Zn₃(AsO₄)₂ in P2₁/c, No. 14, O interstitial; HSE; transition level above valence band (+1/0): 1.67 eV; transition level below conduction band (+1/0): 2.72 eV; transition level above valence band (0/-2): 2.88 eV; transition level below conduction band (0/-2): 1.50 eV
TaRhS₄ in Pmn2₁, No. 31; r2SCAN+rVV10; nearest neighbours (Ta–S): 2.32 Å; nearest neighbours (Rh–S): 2.36 Å
In0.5Ga0.5Se in P63/mmc, random alloy; HSE; gaps to the conduction edge at other points (M): 1.68 eV
orthorhombic Cu2GeSe3 in Imm2, dilute Rh solute; r²SCAN (remark: it replaces Ge; with a chemical potential of 0.0 eV for the replaced atom); heat of solution from its element: 0.34 eV
Cu₂InGaSe₄ (110) in I4̄, No. 82, top layer CuInSe₂, then Se, from the bulk band edges; HSE; ionization potential: 5.63 eV
TlAlGeS₃ in P2₁/m, No. 11, Ge-site As, growth conditions most conducive to defect formation; r2SCAN with HSE06 band edges; formation energy with Fermi level at valence band top (charge +1): 0.68 eV; formation energy with Fermi level at valence band top (charge 0): 1.54 eV; formation energy with Fermi level at valence band top (charge -1): 1.76 eV
PtOF2 in Pca21, O on F's site, site 4a at 0.16 0.73 0.17; r2SCAN+rVV10 with HSE06 band edges (remark: further charges may be stable); transition level above valence band (0/-1): 1.93 eV; transition level below conduction band (0/-1): 0.49 eV
Y₆CN₂ in C2/m, No. 12, neutral N monovacancy, at the N-rich extreme; r2SCAN+rVV10; formation energy: 4.32 eV
Ti₄O₃N (100) in Pm3̄m, No. 221, top layer Ti₂ON, then Ti₂O₂; r²SCAN; work function: 2.52 eV
Pb3ZrTi2O9 in Cm; r2SCAN with HSE06 band edges (remark: only lower bounds); n type limit below conduction band: 0.97 eV
HgZn2Se3 in Cc, La on Hg's site, in the growth that favours it most; r2SCAN+rVV10 with HSE06 band edges; formation energy with Fermi level at valence band top (charge +1): 0.91 eV; formation energy with Fermi level at valence band top (charge 0): 2.33 eV; formation energy with Fermi level at valence band top (charge -1): 4.55 eV
wurtz-stannite Cu₂MgSiS₄, Si monovacancy; r2SCAN with HSE06 band edges; unpaired electrons (charge -4): 0.00
monoclinic Ga₂O₃, small hole polaron; r²SCAN; trapping energy: 0.67 eV; level above valence band: 1.88 eV; distortion energy: 1.21 eV; hopping barrier: 0.07 eV
Bi₄Ge₀.₇Sn₀.₃Te₇ in P3̄m1, No. 164, substitutionally disordered alloy; r2SCAN+rVV10; formation energy: -0.24 eV/atom
K₂GeAs₂ in Ibam, No. 72, antisite As on the Ge sublattice; r2SCAN+rVV10 with HSE06 band edges; zero phonon line (electron capture at charge +1): 0.98 eV; relaxation energy (electron capture at charge +1): 0.32 eV; mean phonon energy (electron capture at charge +1): 23 meV; lower bound on the Huang Rhys factor (electron capture at charge +1): 14.2; classical barrier to nonradiative capture (electron capture at charge +1): 0.34 eV; emission peak if radiative (electron capture at charge +1): 0.66 eV
Cu2InAlTe4 in I-42m, N on Te's site, in the growth that favours it most; r2SCAN+rVV10 with HSE06 band edges; formation energy with Fermi level in mid gap: 3.32 eV
ScIrGe (001) in Pnma, No. 62, top layer Sc, then Ge; r²SCAN; surface energy: 1.99 J/m2
Zn₃Mo₂O₉ in P2₁/m, No. 11, O interstitial; r2SCAN with HSE06 band edges; unpaired electrons (charge 0): 0.00; unpaired electrons (charge -1): 1; unpaired electrons (charge -2): 0.00
monoclinic ZrO₂, F in an interstitial position; HSE (remark: the host may rearrange around F_i(0); F_i can rearrange into a lower defect); net spin moment (charge 0): 1 μB
beta-Si₃N₄, Si–Mg complex (Si_{N}–Mg_{Si}); PBE0; binding energy (positive if they attract) (Mg_Si(0) + Si_N(+1) → Mg_Si–Si_N(+1)): 5.30 eV; binding energy (positive if they attract) (Mg_Si(-1) + Si_N(+1) → Mg_Si–Si_N(0)): 2.80 eV; binding energy (positive if they attract) (Mg_Si(-2) + Si_N(+1) → Mg_Si–Si_N(-1)): 0.59 eV; binding energy (positive if they attract) (Mg_Si(-2) + Si_N(0) → Mg_Si–Si_N(-2)): 0.30 eV; binding energy (positive if they attract) (Mg_Si(-2) + Si_N(-1) → Mg_Si–Si_N(-3)): -1.15 eV
PrSiP3 in Pna21, (110) surface, ending in Pr over P, Pr, SiP, SiP2, P, Si, 4 P, P and PrP2; r²SCAN (remark: 4f levels left out); tensile surface stress averaged over directions: 0.9 N/m
YP₃O₉ (101̄) in P2₁/m, No. 11, top layer 2 O, then 2 O; r²SCAN; filled surface states above valence top: 1.60 eV; empty surface states below conduction bottom: 1.58 eV; tensile surface stress averaged over directions: -0.2 N/m
Ba₂CaWN₄ (101) in Fddd, No. 70, top layer Ba, then Ca; r²SCAN; outer atoms move out from slab middle (Ba): -0.47 Å
LaZn3As3 in Pnma, O on As's site, site 4c at 0.41 0.25 0.38; r2SCAN with HSE06 band edges; transition level above valence band (+1/0): 0.44 eV; transition level below conduction band (+1/0): 0.01 eV
K4ZnAs2 in R-3m, Zn vacancy, in the growth that favours it most; r2SCAN+rVV10 with HSE06 band edges; formation energy with Fermi level in mid gap: 0.79 eV
chalcopyrite AgAlS₂ (110), top layer S, then AgAl, from the bulk band edges; r²SCAN; ionization potential: 6.39 eV
alpha-MnTe (101̄0) in P6₃/mmc, No. 194, top layer Te, then 2 Mn; r2SCAN+rVV10; tensile surface stress averaged over directions: 0.9 N/m
hexagonal La₂O₃, O–F complex (Oᵢ–F_{O}); HSE (remark: the host may rearrange around F_O–O_i(-3)); binding energy (positive if they attract) (Fermi level at the conduction band's bottom): 1.07 eV
C-type Sc₂O₃, F–Al complex (F_{O}–Al_{Sc}); HSE; net spin moment (charge +1): 0 μB; net spin moment (charge 0): 1 μB; net spin moment (charge -1): 0 μB
La₂O₂Te in I4/mmm, No. 139, O-site Cl, growth conditions most conducive to defect formation; r2SCAN with HSE06 band edges (remark: further charges may be stable); formation energy with Fermi level at valence band top (charge +1): -0.14 eV
RbCuUS₃ (010) in Cmcm, No. 63, top layer Rb, then 2 S; r²SCAN; surface energy: 0.42 J/m2
BiScS3 in P21/m, (10-2) surface, ending in S over ScS; r2SCAN+rVV10; outer atoms move out from slab middle (S): 0.02 Å